## lanthanum nickel arsenide LaNi2As2 (Fmmm, no. 69)
HSE06 hybrid DFT results
N(E) within ~0.4 eV of E_F: 0.292 states/eV per atom

## Mn8B3C (P422, no. 89)
HSE06 hybrid DFT results
N(E) within ~0.4 eV of E_F: 0.583 states/eV per atom
Γ-point frequency of the computational cell's topmost phonon branch: 628.4 cm-1

## intermetallic Y3ZnAl2 (P4/mmm, no. 123)
DFT (PBEsol) results
N(E) within ~0.4 eV of E_F: 0.560 states/eV per atom

## Pt5Sn (P-1)
vdW-DF3-opt2 results
N(E) within ~0.4 eV of E_F: 0.810 states/eV per atom

## TiSi4TaC6 (P3m1, no. 156)
r2SCAN meta-GGA results
remark: doubtful: the average over energy may be far from the value at the Fermi level itself, and can even change the other way
N(E) within ~0.4 eV of E_F: 0.165 states/eV per atom

## calcium zinc cadmium silicide Ca2ZnCdSi2 (C2/m, no. 12)
optB88-vdW results
N(E) within ~0.4 eV of E_F: 0.254 states/eV per atom

## intermetallic Hf3Rh6Zn2Ga (Immm, no. 71), external pressure of 5 GPa
DFT (PBEsol) results
N(E) within ~0.4 eV of E_F: 0.441 states/eV per atom

## TiV3Ru4 (Im-3m)
DFT (PBEsol) results
N(E) within ~0.4 eV of E_F: 1.396 states/eV per atom
DOS spin polarization near E_F: 7.97 %
polycrystalline shear modulus in the Voigt-Reuss-Hill approximation: 100.0 GPa
isotropic Young's modulus in the Voigt–Reuss–Hill (VRH) scheme: 266.1 GPa
Γ-point frequency of the computational cell's topmost phonon branch: 298.9 cm-1
highest spin magnetic moment among all atomic sites: 0.172 μ_B

## titanium tantalum germanide TiTa2Ge6 (C222, no. 21)
r2SCAN meta-GGA results
N(E) within ~0.4 eV of E_F: 0.293 states/eV per atom

## ordered CoSi1.5Ge0.5 (Pn-3m, no. 224)
LAK results
remark: doubtful
N(E) within ~0.4 eV of E_F: 0.310 states/eV per atom

## intermetallic V5Co (P2/m, no. 10)
BEEF-vdW results
N(E) within ~0.4 eV of E_F: 1.213 states/eV per atom

## intermetallic Co5In3 (Im-3m, no. 229)
DFT (PBEsol) results
N(E) within ~0.4 eV of E_F: 1.184 states/eV per atom
DOS spin polarization near E_F: -53.03 %
polycrystalline shear modulus in the Voigt-Reuss-Hill approximation: 60.65 GPa
isotropic Young's modulus in the Voigt–Reuss–Hill (VRH) scheme: 161.5 GPa
stiffness matrix element C11: 200.2 GPa
stiffness matrix element C12: 139.2 GPa

## intermetallic WCu (P-1, no. 2)
HSE06 hybrid DFT results
N(E) within ~0.4 eV of E_F: 0.470 states/eV per atom

## intermetallic Mg3Y6Cu2Ni (Cmmm, no. 65)
r2SCAN+rVV10 results
N(E) within ~0.4 eV of E_F: 0.701 states/eV per atom
enthalpy of mixing ΔH_mix from the P4/mmm end members MgY2Cu and MgY2Ni: -4.190 meV atom⁻¹

## intermetallic Mg3Zr2TiPd6 (Immm, no. 71)
HSE06 hybrid DFT results
N(E) within ~0.4 eV of E_F: 0.553 states/eV per atom
enthalpy of mixing ΔH_mix from the Fm-3m end members MgZrPd2 and MgTiPd2: 1.933 meV atom⁻¹

## intermetallic Pt3Ga (Fmmm, no. 69)
LDA (VWN) results
N(E) within ~0.4 eV of E_F: 0.869 states/eV per atom

## zirconium digermanide (P2_1/m, no. 11)
vdW-DF-cx results
N(E) within ~0.4 eV of E_F: 0.298 states/eV per atom

## barium mercury bismuth antimonide Ba2HgBiSb (P2_1/m, no. 11)
r2SCAN meta-GGA results
N(E) within ~0.4 eV of E_F: 0.241 states/eV per atom
Γ-point frequency of the computational cell's topmost phonon branch: 112.8 cm-1

## titanium nickel germanide TiNiGe (P-62m, no. 189)
DFT (PBEsol) results
N(E) within ~0.4 eV of E_F: 0.704 states/eV per atom
polycrystalline shear modulus in the Voigt-Reuss-Hill approximation: 86.82 GPa
isotropic Young's modulus in the Voigt–Reuss–Hill (VRH) scheme: 223.6 GPa
stiffness matrix element C11: 272.6 GPa
stiffness matrix element C12: 118.7 GPa
stiffness matrix element C13: 133.8 GPa

## W2Al2S5O3 (P1)
DFT (PBEsol) results
N(E) within ~0.4 eV of E_F: 0.317 states/eV per atom
polycrystalline shear modulus in the Voigt-Reuss-Hill approximation: 52.42 GPa
isotropic Young's modulus in the Voigt–Reuss–Hill (VRH) scheme: 136.5 GPa
Γ-point frequency of the computational cell's topmost phonon branch: 821.6 cm-1
enthalpy of mixing ΔH_mix from the P21/c end members WAlO4 and WAlS4: 93.29 meV atom⁻¹
Poisson's ratio ν_H in the Hill approximation: 0.302

## tellurium (Fmmm, no. 69)
optB86b-vdW results
N(E) within ~0.4 eV of E_F: 0.701 states/eV per atom

## titanium(IV) selenide (Pbcn, no. 60), -2.4% equibiaxial strain in (001)
r2SCAN meta-GGA results
remark: doubtful
N(E) within ~0.4 eV of E_F: 0.375 states/eV per atom

## Pd4Sr4Sb3As (Imm2, no. 44)
DFT (PBEsol) results
remark: doubtful
N(E) within ~0.4 eV of E_F: 0.655 states/eV per atom

## intermetallic Sc2TiPd3 (P2/m, no. 10)
optB86b-vdW results
N(E) within ~0.4 eV of E_F: 0.985 states/eV per atom